Computed values

compound	space group	case	functional	n (film, λ = 328 nm)	film k at 328 nm
SrNi4O8	C2/m	gap: HSE06, wavelength: 328, period: 90, width: 27, height: 135	r2SCAN+U with the gap of HSE06, with independent particles	3.43	0.62